Calculated properties

Formula & Space group & Theory & Result \\
\hline
Cu$_3$Ru$_6$Sb$_8$ & P$\bar{3}$m1 & r2SCAN & volume 18.7 Å³/atom \\
UCs$_3$S$_4$ & Cmmm & r2SCAN+rVV10 shifted to the HSE06 gap & refractive index at long wavelengths 2.08; electronic permittivity 4.34; refractive index at 589 nm 2.21; birefringence at long wavelengths 0.184; birefringence at 589 nm 0.245; onset of direct absorption at 1 per μm 2.61 eV \\